Calculated properties

At the r2SCAN+rVV10 level, CsPo₄Rb₂Ta (#121) shows a volume per atom of 45.5 Å³ per atom.